At the r²SCAN level, LaRuGe$_3$ (space group No. 107) shows a formation energy per atom of -0.66 eV per atom. At the r2SCAN+rVV10 level, BaCu$_2$ (space group No. 227) shows a formation energy per atom of 0.19 eV per atom.